We ran r²SCAN on Sn on Si's site near the interface of pseudomorphic Si0.75Ge0.25 on Si(001) (2.1 Å into the Si0.75Ge0.25 from interface 1, at a site bonded to 4 Si) (remark: one site in one model; shallow levels aren't counted) and found that its equilibrium defect charge state across the full band gap of Si0.75Ge0.25 is 0.00 e.
When the Si_2Ge≡Ge• dangling bond with added F, near the SiO2/relaxed Si0.75Ge0.25(001) interface (1.4 Å into the Si0.75Ge0.25 from interface 1) is calculated with HISS (remark: one site in one model; shallow levels aren't counted; a lower structure may be missing), the equilibrium defect charge state across the full band gap of Si0.75Ge0.25 is 0.00 e.
When near-interfacial V_O in Si0.75Ge0.25(001)/SiO2/HfO2 (Si0.75Ge0.25 pseudomorphic to Si) (1.3 Å into the amorphous SiO2 from interface 1, the upper (001) face of Si0.75Ge0.25 against SiO2, at a site bonded to 2 Si) is calculated with TASK (remark: one site in one model; shallow levels aren't counted), the equilibrium defect charge state across the full band gap of Si0.75Ge0.25 is 0.00 e.